[optB88-vdW] tetragonal Al2GeS in I-42d, at p = 2 GPa: m_e* = 0.33 m_e
[r2SCAN+D3(BJ)] triclinic C7H5Br2NO2 in P-1, under uniaxial strain of -3% in the [001] direction (remark: doubtful): m_e* = 6.03 m_e
[r2SCAN+rVV10] InBiSe2 in R3m, +1% uniaxial strain along [1-100]: m_e* = 0.22 m_e
[LMBJ] monoclinic KGaSiS4 in C2 (remark: doubtful): m_e* = 2.75 m_e